r2SCAN predicts that Ca2MgCu3 [P63/mmc] has a Mg quadrupolar coupling magnitude of 2.91 MHz, a position of the highest-frequency peak in the magnesium NQR spectrum of 0.873 MHz, a Vzz(Cu) of 2.60 ×10²¹ V/m², a η of the EFG at Cu of 0.92, a Cu quadrupolar coupling magnitude of 13.8 MHz and a position of the highest-frequency peak in the copper NQR spectrum of 7.83 MHz.
r2SCAN predicts that CsCdAlF6 [Imma] has a NN Al–F separation of 1.80 Å, a NN Cd–F separation of 2.18 Å and a NN Cs–F separation of 3.02 Å.
r2SCAN predicts that Pt8Zn2Ga [C2/m] has an intensity reflection coefficient at 450 nm of 59 %, an intensity reflection coefficient at 550 nm of 64 %, an intensity reflection coefficient at 633 nm of 65 % and an intensity reflection coefficient at 650 nm of 65 %.
HSE06 gives MnPdO4 [P2_1/c] a theoretical electronic band gap of 1.52 eV.
r2SCAN+rVV10 gives C18H18OSi [P21] an electron effective mass m* of 18.00 m₀.
r2SCAN gives LaCoSiN [P4/nmm] an avg. Bader vol. (La) of 19.4 Å^3, an avg. Bader vol. (Co) of 14.1 Å^3, an avg. Bader vol. (Si) of 10.9 Å^3 and an avg. Bader vol. (N) of 15.8 Å^3.
r2SCAN predicts that Rh2VAl [I4/mmm] has a Bader partial charge averaged over Rh sites of -1.53 e, a Bader partial charge averaged over V sites of 1.20 e and a Bader partial charge averaged over Al sites of 1.86 e.
r2SCAN+rVV10 gives BaGa2PaBr8 [P2/m] a saturation magnetization of 0.026 T.
r2SCAN predicts that Sc3NiPd2Al3 [P-62m] has an absorptive part of the interband relative permittivity at 3 eV of 12 and an absorptive part of the interband relative permittivity at 5 eV of 7.4.
r2SCAN+rVV10 predicts that Ta3TeCl7 [P-3m1] has an E_f of -1.46 eV atom⁻¹.
HSE06 predicts that RbPu2O7 [Imma] has a theoretical smallest valence-to-conduction band separation at the same k-point of 2.23 eV.
HSE06 gives Dy2GeO5 [C2/c] (remark: 4f levels left out) a theoretical smallest valence-to-conduction band separation at the same k-point of 5.75 eV.
r2SCAN+SOC gives Rb2Ba2US6 [C2/m] a spin splitting ΔEVB of 0.00 meV, a valence-band spin-splitting coefficient α of 0.00 eV Å, a spin splitting of the conduction band of 0.00 meV and a spin-splitting coefficient αCB of 0.00 eV Å.
r2SCAN+rVV10 predicts that HfV2Se6 [C2/m] has a DOS(EF) (with SOC) of 0.30 per eV per atom.
r2SCAN gives Ca2MnPt3Si4 [P-4m2] a DOS(EF) (with SOC) of 0.42 per eV per atom and a cohesive energy Ec including the spin-orbit interaction of 5.04 eV atom⁻¹.
r2SCAN predicts that Mo2RuB2 [Pnnm] has an E_f of -0.41 eV atom⁻¹.
r2SCAN gives Au2ZnAl6 [Immm] an intensity reflection coefficient at 450 nm of 56 %, an intensity reflection coefficient at 550 nm of 39 %, an intensity reflection coefficient at 633 nm of 31 % and an intensity reflection coefficient at 650 nm of 30 %.
r2SCAN+U predicts that Cs3Co2F9 [C2/c] has a Vzz(Co) of 20.5 ×10²¹ V/m², a η of the EFG at Co of 0.20, a Co quadrupolar coupling magnitude of 208 MHz and a position of the highest-frequency peak in the cobalt NQR spectrum of 44.4 MHz.
r2SCAN gives Ag2Ga5 [C2/m] an unscreened Drude ħω_p of 7.75 eV, a smallest principal value of unscreened ħω_p of 7.38 eV, a lowest volume plasmon energy Ep of 13.08 eV, a localized surface plasmon resonance quality factor −ε1/ε2 at 633 nm of 1.0, a solar absorptance αs (opaque) of 19 % and a luminous transmittance T_lum for a 10 nm thin film of 13 %.
r2SCAN shifted to the HSE06 gap gives Na2B2Se7 [C2/c] a theoretical absorption onset energy minus bandgap of 0.25 eV, a direct absorption edge (α = 10 μm⁻¹) of 3.08 eV, an absorption coefficient at 589 nm from direct transitions of 0.00 per μm and an ideal PCE at 0.5 μm absorber thickness (direct transitions only) of 7.6 %.
r2SCAN gives CaIn5Ga [P4/mmm] a Re(ε) at 633 nm of -21 and a dielectric loss factor ε″ at 633 nm wavelength of 23.
r2SCAN gives Ta6WMo5 [Immm] (remark: metallic, and in good metals electrons carry most of the heat) a bulk-to-shear modulus ratio of 3.11, a longitudinal elastic wave velocity (vl) of 4.89 km/s, a shear-wave speed cs of 2.32 km/s, a mean sound velocity vm of 2.61 km/s, a Debye temperature (ΘD) of 305 K and a theoretical minimum κL of 0.81 W/mK.
r2SCAN gives Sr6V9O2S22 [P-1] a 3d orbital population per V atom (occupied states) of 3.5, a VBM-referenced center of mass of the occupied V 3d partial DOS of -2.63 eV, a 2p orbital population per O atom (occupied states) of 4.9, a VBM-referenced center of mass of the occupied O 2p partial DOS of -4.93 eV, a 3p orbital population per S atom (occupied states) of 4.7 and a VBM-referenced center of mass of the occupied S 3p partial DOS of -3.14 eV.
r2SCAN predicts that ZrNb4S8 [P6_3/mmc] has a volume-normalised absorption cross-section of a small spherical particle in water over 400–700 nm of 9.7 μm²/μm³ and a volume-normalised absorption cross-section of a small spherical particle in water over 700–1350 nm of 3.0 μm²/μm³.